First-principles data

compound  space group  system  method  calculated band gap [eV]  experimental value
AuSn$_2$(001) surface  C2/c  slab thickness = 10.7 Å  HISS  0.00  bulk AuSn2 (Pbca): band gap = 0 eV (a metal, no gap)
Pb$_5$S$_3$Se$_3$Sn  Cm  -  PBEsol  0.00  -
AsO$_5$Ta  -  (100)-oriented film, ~10 Å thick, indexed on the ordered crystal's axes, outermost O replaced by S  LDA  1.23  -
AsPtSb  P2$_1$3  -  N12-SX  0.60  -
Co$_3$MoPt$_3$Ti  P$\bar{4}$m2  -  r²SCAN  0.00  -
Sc6InGaAl4N12  Cm  -  HSE06  3.62  -
CeO  Fm$\bar{3}$m  -  HSE06  0.00  -
Cd$_2$Ge$_2$Sr  I4/mmm  -  LDA  0.00  -